compound & symmetry & experiment & theory & remark & bulk modulus K [GPa] \\
\hline
rock-salt SrO & Fm-3m & bulk modulus = 89 GPa & DFT-HSE06 & doubtful & 92 \\